In2AlAs3(10-10) surface (space group No. 164), 10.2 Å thick | HSE06 | electronic DOS in a window of about ±0.2 eV centered on the Fermi energy: 0.248 states/eV per atom
Sc4RhGa3 (space group P4/mmm) | r2SCAN | electronic DOS in a window of about ±0.2 eV centered on the Fermi energy: 0.470 states/eV per atom
TiAl2 (space group I41/amd), (001) surface, 6.0 Å film | PBEsol | electronic DOS in a window of about ±0.2 eV centered on the Fermi energy: 0.434 states/eV per atom
ordered Ta2Ge0.5Si0.5(101) surface (space group No. 124), 3.9 Å thick | PBEsol | electronic DOS in a window of about ±0.2 eV centered on the Fermi energy: 0.837 states/eV per atom
Pt2Ni5Ga2 (space group C2/m) | OFR2 | electronic DOS in a window of about ±0.2 eV centered on the Fermi energy: 1.141 states/eV per atom
La3IrPd2Sn3 (space group No. 189) | BEEF-vdW | electronic DOS in a window of about ±0.2 eV centered on the Fermi energy: 0.457 states/eV per atom
TiMnRuAl(110) surface (space group No. 216), 4.2 Å thick | MS-B86bl (remark: doubtful) | electronic DOS in a window of about ±0.2 eV centered on the Fermi energy: 0.664 states/eV per atom | near-EF spin polarization: -31.18 % | largest single-site spin moment (m_max): 3.301 Bohr magnetons
CoPdNi2(11-20) surface (space group No. 160), 3.8 Å thick | r2SCAN | electronic DOS in a window of about ±0.2 eV centered on the Fermi energy: 0.892 states/eV per atom | near-EF spin polarization: -60.74 % | largest single-site spin moment (m_max): 2.206 Bohr magnetons
Li2CuSn2, (001) thin film, around 10 angstroms thick, outermost lithium swapped out for zinc | PBEsol (remark: doubtful) | electronic DOS in a window of about ±0.2 eV centered on the Fermi energy: 0.497 states/eV per atom
PtCu3(0001) surface (space group No. 194), 6.3 Å thick | r2SCAN | electronic DOS in a window of about ±0.2 eV centered on the Fermi energy: 0.380 states/eV per atom
NbNi4 (space group No. 74) | MGGAC | electronic DOS in a window of about ±0.2 eV centered on the Fermi energy: 0.475 states/eV per atom
ordered Y2Si0.5Ge0.5S(100) surface (space group No. 119), 8.5 Å thick | SG4 | electronic DOS in a window of about ±0.2 eV centered on the Fermi energy: 0.268 states/eV per atom